{"formula": "Pb2BiPO6", "sg": "P4/mmm, no. 123", "xc": "MACE-MPA-0 (machine-learned potential)", "remark": "without LO-TO splitting", "highest optical phonon frequency at Γ [cm⁻¹]": 995}